Computed values

GaCl(AsH3)⁻(g) → GaCl⁻(g) + AsH3(g) by ωB97M-V//ωB97X-D3(BJ) (remark: not checked against measurements) → D(0 K) 0.16 eV
gas-phase dissociation Ir(thd)(CO)⁺ → Ir(CO)⁺ + thd, thd: 2,2,6,6-tetramethyl-3,5-heptanedionato by ωB97M-V//ωB97X-D3(BJ) (remark: not checked against measurements) → D(0 K) 4.85 eV
the gas-phase dissociation MoOF⁺ → MoO⁺ + F by ωB97M-V//ωB97X-D3(BJ) (remark: not checked against measurements; a ground state's spin is unsure) → D(0 K) 5.15 eV
the gas-phase dissociation SbOCl⁺ → SbCl + O⁺ by ωB97M-V//ωB97X-D3(BJ) (remark: not checked against measurements) → D(0 K) 8.24 eV
gas-phase dissociation BCl2(SMe)⁺ → BCl2 + SMe⁺ by ωB97M-V//ωB97X-D3(BJ) (remark: not checked against measurements) → D(0 K) 4.13 eV
the gas-phase dissociation SiBr2⁻ → SiBr⁻ + Br by ωB97M-V//ωB97X-D3(BJ) (remark: not checked against measurements) → D(0 K) 3.81 eV
the gas-phase dissociation AsH(NH2)⁺ → As(NH2) + H⁺ by ωB97M-V//ωB97X-D3(BJ) (remark: not checked against measurements; a ground state's spin is unsure) → D(0 K) 8.99 eV
gas-phase dissociation Zn(MeCp)2⁻ (rearranged) → Zn(MeCp) + MeCp⁻ by ωB97M-V//ωB97X-D3(BJ) (remark: not checked against measurements) → D(0 K) 1.26 eV
Fe(NO) + NO⁺ product channel in the gas-phase dissociation of Fe(NO)2⁺ by ωB97M-V//ωB97X-D3(BJ) (remark: not checked against measurements; unsure, as CCSD(T) disagrees; spin-contaminated; a ground state's spin is unsure) → D(0 K) 3.69 eV
gas-phase dissociation tBuOH⁺ → OtBu⁺ (rearranged) + H, parent molecule: tert-butanol by ωB97M-V//ωB97X-D3(BJ) (remark: not checked against measurements) → D(0 K) 0.67 eV
gas-phase fragmentation of SiBr⁺ to Br⁺ and neutral Si by ωB97M-V//ωB97X-D3(BJ) (remark: not checked against measurements) → D(0 K) 8.34 eV
the gas-phase dissociation CH2C≡CH⁺ → CH2C⁺ + CH, parent molecule: propargyl radical by ωB97M-V//ωB97X-D3(BJ) (remark: not checked against measurements) → D(0 K) 9.23 eV
gas-phase dissociation Ru(allyl)2(CO)2⁻ (rearranged) → Ru(allyl)(CO)2⁻ + allyl by ωB97M-V//ωB97X-D3(BJ) (remark: not checked against measurements) → D(0 K) 1.06 eV
fragmentation of gaseous LaBr3⁺ to LaBr2⁺ and a neutral Br atom by ωB97M-V//ωB97X-D3(BJ) (remark: not checked against measurements) → D(0 K) 1.10 eV
gas-phase dissociation Zr(OMe)3(SMe)⁻ → Zr(OMe)2(SMe) + OCH3⁻ by ωB97M-V//ωB97X-D3(BJ) (remark: not checked against measurements; the ion is at best metastable; a dipole-bound anion wouldn't show in this basis) → D(0 K) 3.32 eV
P(NH2)2 + NH2⁺ product channel in the gas-phase dissociation of P(NH2)3⁺ by ωB97M-V//ωB97X-D3(BJ) (remark: not checked against measurements) → D(0 K) 7.12 eV
fragmentation of gaseous NH2Cl⁺ to NHCl⁺ and a neutral H atom by ωB97M-V//ωB97X-D3(BJ) (remark: not checked against measurements; a ground state's spin is unsure) → D(0 K) 4.80 eV
the gas-phase dissociation Si(nBu)F2⁺ → Si(nBu)F + F⁺ by ωB97M-V//ωB97X-D3(BJ) (remark: not checked against measurements) → D(0 K) 15.63 eV
the gas-phase dissociation GeH3⁺ → GeH2 + H⁺ by ωB97M-V//ωB97X-D3(BJ) (remark: not checked against measurements) → D(0 K) 7.91 eV
gas-phase bond cleavage in TaFCl⁻ yielding TaF + Cl⁻ by ωB97M-V//ωB97X-D3(BJ) (remark: not checked against measurements; a ground state's spin is unsure) → D(0 K) 2.84 eV
gas-phase dissociation AlMe2(OH2)⁻ (in loosely held pieces) → AlMe(OH2)⁻ (as loosely held pieces) + CH3 by ωB97M-V//ωB97X-D3(BJ) (remark: not checked against measurements) → D(0 K) 2.98 eV
gas-phase dissociation GeCl2(NEtMe)⁺ → GeCl2 + NEtMe⁺ (rearranged) by ωB97M-V//ωB97X-D3(BJ) (remark: not checked against measurements; the ion is at best metastable) → D(0 K) -0.98 eV
the gas-phase dissociation GaCl2(OH)⁻ → GaCl(OH) + Cl⁻ by ωB97M-V//ωB97X-D3(BJ) (remark: not checked against measurements) → D(0 K) 2.11 eV
gas-phase fragmentation of the rearranged ZrH2F2⁺ cation to ZrH2F⁺ and atomic fluorine by ωB97M-V//ωB97X-D3(BJ) (remark: not checked against measurements) → D(0 K) 5.79 eV
gas-phase bond cleavage in GeClI⁻ yielding GeCl + I⁻ by ωB97M-V//ωB97X-D3(BJ) (remark: not checked against measurements) → D(0 K) 1.41 eV
the gas-phase dissociation Ta(NEt2)2⁺ (rearranged) → Ta(NEt2) + NEt2⁺ (rearranged) by ωB97M-V//ωB97X-D3(BJ) (remark: not checked against measurements; a ground state's spin is unsure; spin-contaminated) → D(0 K) 3.52 eV
Ir(CO)2⁻ + Cl dissociation channel of isolated IrCl(CO)2⁻ by ωB97M-V//ωB97X-D3(BJ) (remark: not checked against measurements; unsure, as CCSD(T) disagrees) → D(0 K) 4.18 eV
gas-phase dissociation SnMeCl3⁺ → SnMeCl2⁺ + Cl by ωB97M-V//ωB97X-D3(BJ) (remark: not checked against measurements) → D(0 K) 1.11 eV
fragmentation of gaseous CCl2Br⁺ to CClBr⁺ and a neutral Cl atom by ωB97M-V//ωB97X-D3(BJ) (remark: not checked against measurements) → D(0 K) 3.98 eV
gas-phase dissociation VMe⁻ → V⁻ + CH3 by ωB97M-V//ωB97X-D3(BJ) (remark: not checked against measurements) → D(0 K) 2.43 eV
the gas-phase dissociation ScFCl2⁺ → ScFCl + Cl⁺ by ωB97M-V//ωB97X-D3(BJ) (remark: not checked against measurements) → D(0 K) 7.26 eV
the gas-phase dissociation CHF2CF2CH2F⁻ (in loosely held pieces) → CH2FCF2⁻ (as loosely held pieces) + CHF2, parent molecule: 1,1,2,2,3-pentafluoropropane by ωB97M-V//ωB97X-D3(BJ) (remark: not checked against measurements; the ion is at best metastable) → D(0 K) 1.76 eV